Computed values

compound & case & method & remark & result \\
\hline
bond scission of adsorbed SiI$_{3}$CH$_{2}$CHCH$_{2}$ that gives CH$_{2}$CHCH$_{2}$* and SiI$_{3}$* on the Si-terminated (111) surface of CoSi$_{2}$ & - & r²SCAN+rVV10//rev-vdW-DF2 & the same calculation in rev-vdW-DF2 missed its lab check & energy barrier for the surface reaction from the adsorbed initial state 1.47 eV; transition-state energy relative to the gas-phase reactant 0.23 eV \\
an isolated pair of neutral Mo and Tc atoms & lowest electronic state found, head-on collision, by centre-of-mass energy & scalar-relativistic MP2 & not checked against measurements; far from CCSD(T), as second order isn't enough & r$_{min}$ at 3 eV 1.494 Å; r$_{min}$ at 10 eV 1.426 Å; r$_{min}$ at 30 eV 1.301 Å \\
neutral Mo atom interacting with a neutral In atom in vacuum & in the lowest electronic state located & scalar-relativistic r²SCAN & - & energy of the highest occupied orbital at an internuclear distance of 0.35 Å -3.92 eV; energy of the highest occupied orbital at an internuclear distance of 0.4 Å -4.13 eV; energy of the highest occupied orbital at an internuclear distance of 0.45 Å -3.98 eV; energy of the highest occupied orbital at an internuclear distance of 0.5 Å -4.09 eV; energy of the highest occupied orbital at an internuclear distance of 0.6 Å -4.21 eV; energy of the highest occupied orbital at an internuclear distance of 0.7 Å -3.88 eV \\
bare Mo(110) versus amorphous Si$_{3}$N$_{4}$ with 4.3 NH$_{2}$ and 4.3 NH per nm² & initial uptake of MoCl5 after the inhibitor trimethoxy(phenyl)silane (100 Pa; a layer with a one-molecule gap in each cell wherever it stays), precursor pressure at the surface 10 Pa & transition-state theory on r²SCAN+rVV10 (no better than guessing on published processes) & this method missed its lab check on sticking probabilities; first steps on ideal surfaces, not a film's selectivity; one patch of a glass that a learned potential made; the slab has a lower form; this approach missed its lab check on selectivity; uptake on Mo(110) may be too high; uptake on Si3N4 may be too high & orders of magnitude by which uptake on Mo(110) is faster than on Si$_{3}$N$_{4}$ at 250 °C 0.0; orders of magnitude by which uptake on Mo(110) is faster than on Si$_{3}$N$_{4}$ at 400 °C 0.1; orders of magnitude by which uptake on Mo(110) is faster than on Si$_{3}$N$_{4}$ at 550 °C 0.5 \\
gas-phase reaction Ni(dmae)2 → Ni(dmae) + dmae & dmae: 2-dimethylaminoethoxo & a collision-limit estimate on ωB97M-V//PBE0-D3(BJ) & not checked against measurements; unsure, as CCSD(T) disagrees; a ground state's spin is unsure & log10 of an upper bound on the high-pressure rate constant in s⁻¹ at 200 °C -25.4; log10 of an upper bound on the high-pressure rate constant in s⁻¹ at 300 °C -17.0; log10 of an upper bound on the high-pressure rate constant in s⁻¹ at 400 °C -11.2 \\
decomposition of surface-bound AlCl3 to surface-bound AlCl2 and chlorine adatom on W(110) & - & harmonic transition-state theory on optB88-vdW//rev-vdW-DF2 & the same calculation in rev-vdW-DF2 missed its lab check on barriers; a pose with a barely broken bond is lower; it probably has a faster way to split & log10 of the reverse reaction rate per site in s⁻¹ at unit coverages and 300 °C 10.8 \\
AlCl3(ads) on bare β-phase Ga2O3(010) & coverage 0.73 per nm², reacted: split into AlCl2 (on Ga and O) and Cl (on Ga), 1 Al-Cl bond opened & rev-vdW-DF2//r²SCAN+rVV10 & not checked against measurements; counts from the monomer, though the vapour can be largely dimers; the surface is metastable, as it has a lower form; other products may be lower & reaction energy for chemisorption from the gas, with reaction at the surface (negative = exothermic) -4.20 eV \\
α-aluminum(III) oxide & pair made of a missing Al atom and Ge replacing Al, 0 charge state, S = 1, near-C1 symmetry & DFT-HSE06 & the ground state is unsure & N↑ − N↓ summed over all Al atoms -0.03 electrons; N↑ − N↓ summed over all Ge atoms 0.00 electrons; N↑ − N↓ summed over all O atoms 2.03 electrons \\
free-standing monolayer h-BN with a four-atom hole (one N and its three neighbours) whose 6 rim atoms each carry one H, plus one adsorbed Ta atom & - & HSE06+rVV10 on r²SCAN+rVV10 geometries & not checked against measurements & penetration barrier through the sheet from the landing site 0.93 eV \\
amorphous In-Zn-O with In:Zn = 2:1 & In atom (bonded to 5 O; 3.60 Å from the defect) at an O vacancy (charge 0; the missing O was bonded to 3 In; nearest metals In at 1.6 Å, In at 2.0 Å, In at 2.3 Å, In at 3.6 Å and In at 3.6 Å) & DFT-r2SCAN & not checked against measurements; a learned potential made the glass; it may ionize in a larger cell; with the core hole its sign may differ & initial-state ΔBE(In 1s) vs. the In mean in the defect-free film 0.34 eV; defect-induced initial-state shift in the In 1s binding energy of the same atom 0.03 eV \\
C_Se in free-standing monolayer 1T-HfSe$_{2}$ & - & DFT-HSE06 & depends on the cell's size; not checked against measurements & formation energy when neutral (from graphite and solid Se) 4.73 eV \\
aqueous oxidation of the Si-C bond of Si(OH)3-CH2SiH3 (a cluster model of SiC or SiCO) by H2O2 & 3 additional explicit water molecules, 1 M etchant, stepwise oxidation & PBE0-D3(BJ)/SMD//B3LYP-D4 & this method missed its lab check & ΔG‡ at 25 °C (maximum rise in G from the reactants or any prior minimum) 150.7 kJ mol⁻¹; log10 of the Eyring rate constant per bond (s⁻¹) at 25 °C and 1 M etchant -13.6 \\